Simulation summary

- HCl adsorbate on NH₂/NH-terminated β-Si₃N₄(0001) (6.0 NH₂ nm⁻², 6.0 NH nm⁻²), coverage 0.67 per nm², reacted: split into Cl (unbound) and H (on N), 1 Cl-H bond opened: ωB97M-V//r2SCAN+rVV10 (remark: not checked against measurements; other products may be lower) reactive adsorption energy from the gas (negative if exothermic) -0.97 eV